{"formula": "Be4Mg2CO4", "sg": "I4/mmm", "case": "temperature: 300", "xc": "DFT-r2SCAN", "lattice contribution to the thermal conductivity at room temperature, maximized over direction (Boltzmann equation, r2SCAN functional) [W/mK]": 36.29, "mean κ_lat at room temperature with no phonon–isotope scattering (r2SCAN phonon BTE) [W/mK]": 28.78, "fractional four-phonon contribution to the inverse lifetime of heat-carrying phonons at room temperature from Boltzmann transport theory at the r2SCAN level [%]": 7.4, "mean free path above which phonons carry half of the heat at room temperature (Boltzmann transport, r²SCAN) [nm]": 38.3, "phononic thermal conductivity κph parallel to the crystallographic a axis at room temperature from the BTE at the r2SCAN level [W/mK]": 36.29, "lattice thermal cond. κ_latt ∥ b (T = 300 K, r2SCAN, Boltzmann eq.) [W/mK]": 36.29}
{"formula": "dicalcium lead tetraoxide (Ca2PbO4)", "sg": "Pbam", "case": "temperature: 300", "xc": "r2SCAN+rVV10", "lattice contribution to the thermal conductivity at room temperature, maximized over direction (Boltzmann equation, r2SCAN functional) [W/mK]": 12.74, "mean κ_lat at room temperature with no phonon–isotope scattering (r2SCAN phonon BTE) [W/mK]": 8.79, "fractional four-phonon contribution to the inverse lifetime of heat-carrying phonons at room temperature from Boltzmann transport theory at the r2SCAN level [%]": 6.2, "mean free path above which phonons carry half of the heat at room temperature (Boltzmann transport, r²SCAN) [nm]": 34.3, "phononic thermal conductivity κph parallel to the crystallographic a axis at room temperature from the BTE at the r2SCAN level [W/mK]": 6.70, "lattice thermal cond. κ_latt ∥ b (T = 300 K, r2SCAN, Boltzmann eq.) [W/mK]": 6.73}
{"formula": "In2TeSe2", "sg": "I41md", "xc": "r2SCAN+rVV10", "lattice contribution to the thermal conductivity at room temperature, maximized over direction (Boltzmann equation, r2SCAN functional) [W/mK]": 1.23}
{"formula": "Ga4ZnON4", "sg": "P3m1", "xc": "DFT-r2SCAN", "lattice contribution to the thermal conductivity at room temperature, maximized over direction (Boltzmann equation, r2SCAN functional) [W/mK]": 83.72}
{"formula": "GaAlSi2As2", "sg": "P3m1", "case": "temperature: 300", "xc": "DFT-r2SCAN", "lattice contribution to the thermal conductivity at room temperature, maximized over direction (Boltzmann equation, r2SCAN functional) [W/mK]": 52.11, "mean κ_lat at room temperature with no phonon–isotope scattering (r2SCAN phonon BTE) [W/mK]": 47.25, "fractional four-phonon contribution to the inverse lifetime of heat-carrying phonons at room temperature from Boltzmann transport theory at the r2SCAN level [%]": 8.9, "mean free path above which phonons carry half of the heat at room temperature (Boltzmann transport, r²SCAN) [nm]": 185.5, "phononic thermal conductivity κph parallel to the crystallographic a axis at room temperature from the BTE at the r2SCAN level [W/mK]": 52.11, "lattice thermal cond. κ_latt ∥ b (T = 300 K, r2SCAN, Boltzmann eq.) [W/mK]": 52.11}
{"formula": "Na3AlNb2O6", "sg": "R-3m", "case": "temperature: 300", "xc": "DFT-r2SCAN", "lattice contribution to the thermal conductivity at room temperature, maximized over direction (Boltzmann equation, r2SCAN functional) [W/mK]": 29.23, "mean κ_lat at room temperature with no phonon–isotope scattering (r2SCAN phonon BTE) [W/mK]": 20.97, "fractional four-phonon contribution to the inverse lifetime of heat-carrying phonons at room temperature from Boltzmann transport theory at the r2SCAN level [%]": 6.8, "mean free path above which phonons carry half of the heat at room temperature (Boltzmann transport, r²SCAN) [nm]": 29.1, "phononic thermal conductivity κph parallel to the crystallographic a axis at room temperature from the BTE at the r2SCAN level [W/mK]": 29.23, "lattice thermal cond. κ_latt ∥ b (T = 300 K, r2SCAN, Boltzmann eq.) [W/mK]": 29.23}
{"formula": "Al2SeS2", "sg": "P3m1", "case": "temperature: 300", "xc": "r2SCAN+rVV10", "lattice contribution to the thermal conductivity at room temperature, maximized over direction (Boltzmann equation, r2SCAN functional) [W/mK]": 9.41, "mean κ_lat at room temperature with no phonon–isotope scattering (r2SCAN phonon BTE) [W/mK]": 7.09, "fractional four-phonon contribution to the inverse lifetime of heat-carrying phonons at room temperature from Boltzmann transport theory at the r2SCAN level [%]": 6.5, "mean free path above which phonons carry half of the heat at room temperature (Boltzmann transport, r²SCAN) [nm]": 26.5, "phononic thermal conductivity κph parallel to the crystallographic a axis at room temperature from the BTE at the r2SCAN level [W/mK]": 9.41, "lattice thermal cond. κ_latt ∥ b (T = 300 K, r2SCAN, Boltzmann eq.) [W/mK]": 9.41}
{"formula": "BeSnP2", "sg": "P-4m2", "case": "temperature: 300", "xc": "DFT-r2SCAN", "lattice contribution to the thermal conductivity at room temperature, maximized over direction (Boltzmann equation, r2SCAN functional) [W/mK]": 51.32, "mean κ_lat at room temperature with no phonon–isotope scattering (r2SCAN phonon BTE) [W/mK]": 52.52, "fractional four-phonon contribution to the inverse lifetime of heat-carrying phonons at room temperature from Boltzmann transport theory at the r2SCAN level [%]": 5.7, "mean free path above which phonons carry half of the heat at room temperature (Boltzmann transport, r²SCAN) [nm]": 172.4, "phononic thermal conductivity κph parallel to the crystallographic a axis at room temperature from the BTE at the r2SCAN level [W/mK]": 51.32, "lattice thermal cond. κ_latt ∥ b (T = 300 K, r2SCAN, Boltzmann eq.) [W/mK]": 51.32}
{"formula": "Cs2Hg2ZnSnSb4", "sg": "C222", "case": "temperature: 300", "xc": "DFT-r2SCAN", "lattice contribution to the thermal conductivity at room temperature, maximized over direction (Boltzmann equation, r2SCAN functional) [W/mK]": 0.36, "mean κ_lat at room temperature with no phonon–isotope scattering (r2SCAN phonon BTE) [W/mK]": 0.26, "fractional four-phonon contribution to the inverse lifetime of heat-carrying phonons at room temperature from Boltzmann transport theory at the r2SCAN level [%]": 19.7, "mean free path above which phonons carry half of the heat at room temperature (Boltzmann transport, r²SCAN) [nm]": 3.7, "phononic thermal conductivity κph parallel to the crystallographic a axis at room temperature from the BTE at the r2SCAN level [W/mK]": 0.28, "lattice thermal cond. κ_latt ∥ b (T = 300 K, r2SCAN, Boltzmann eq.) [W/mK]": 0.13}
{"formula": "AlCo3O6", "sg": "R3", "case": "temperature: 300, grain: 20", "xc": "DFT-r2SCAN", "lattice contribution to the thermal conductivity at room temperature, maximized over direction (Boltzmann equation, r2SCAN functional) [W/mK]": 66.86, "mean κ_lat at room temperature with no phonon–isotope scattering (r2SCAN phonon BTE) [W/mK]": 61.97, "fractional four-phonon contribution to the inverse lifetime of heat-carrying phonons at room temperature from Boltzmann transport theory at the r2SCAN level [%]": 1.3, "mean free path above which phonons carry half of the heat at room temperature (Boltzmann transport, r²SCAN) [nm]": 131.9, "phononic thermal conductivity κph parallel to the crystallographic a axis at room temperature from the BTE at the r2SCAN level [W/mK]": 59.45, "lattice thermal cond. κ_latt ∥ b (T = 300 K, r2SCAN, Boltzmann eq.) [W/mK]": 59.45}
{"formula": "SnHgCs2Te4", "sg": "Fddd", "case": "temperature: 300", "xc": "r2SCAN+rVV10", "lattice contribution to the thermal conductivity at room temperature, maximized over direction (Boltzmann equation, r2SCAN functional) [W/mK]": 0.32, "mean κ_lat at room temperature with no phonon–isotope scattering (r2SCAN phonon BTE) [W/mK]": 0.26, "fractional four-phonon contribution to the inverse lifetime of heat-carrying phonons at room temperature from Boltzmann transport theory at the r2SCAN level [%]": 22.0, "mean free path above which phonons carry half of the heat at room temperature (Boltzmann transport, r²SCAN) [nm]": 6.5, "phononic thermal conductivity κph parallel to the crystallographic a axis at room temperature from the BTE at the r2SCAN level [W/mK]": 0.32, "lattice thermal cond. κ_latt ∥ b (T = 300 K, r2SCAN, Boltzmann eq.) [W/mK]": 0.20}
{"formula": "scheelite-type hafnium germanate", "case": "temperature: 300", "xc": "DFT-r2SCAN", "lattice contribution to the thermal conductivity at room temperature, maximized over direction (Boltzmann equation, r2SCAN functional) [W/mK]": 13.76, "mean κ_lat at room temperature with no phonon–isotope scattering (r2SCAN phonon BTE) [W/mK]": 12.51, "fractional four-phonon contribution to the inverse lifetime of heat-carrying phonons at room temperature from Boltzmann transport theory at the r2SCAN level [%]": 2.0, "mean free path above which phonons carry half of the heat at room temperature (Boltzmann transport, r²SCAN) [nm]": 57.5, "phononic thermal conductivity κph parallel to the crystallographic a axis at room temperature from the BTE at the r2SCAN level [W/mK]": 13.76, "lattice thermal cond. κ_latt ∥ b (T = 300 K, r2SCAN, Boltzmann eq.) [W/mK]": 13.76}